Calculated properties

DFT-HSE06 gives magnesium on the aluminum site in α-alumina (charge +1, spin 1, about C1 symmetry, nucleus: O with 3 Al at 1.87 to 2.05 Å and 1 Mg at 2.36 Å, with the most spin) a l = 1 component of the spin population in the atom's PAW sphere of 0.598 electrons.

DFT-HSE06 predicts that Mo on Hf's site in monoclinic HfO2 (space group P21/c) (charge -1, spin 3/2, about C1 symmetry, nucleus: O with 3 Hf at 2.08 to 2.13 Å, 2.69 Å from the atom with the most spin) has a l = 1 component of the spin population in the atom's PAW sphere of 0.025 electrons.

DFT-HSE06 predicts that a complex of boron on the silicon site and phosphorus on the silicon site in β-silicon nitride (charge +1, spin 1/2, about C1 symmetry, nucleus: N with 1 B at 1.71 Å and 2 Si at 1.82 Å, with the most spin) has a l = 1 component of the spin population in the atom's PAW sphere of 0.494 electrons.

DFT-HSE06 predicts that N on O's site in alpha-quartz SiO2 (space group P3221) (charge +1, spin 1, about C1 symmetry, nucleus: O with 2 Si at 1.58 to 1.63 Å, 2.67 Å from the atom with the most spin) (remark: HSE06, which gave the structure, may spread the hole too far) has a l = 1 component of the spin population in the atom's PAW sphere of 0.038 electrons.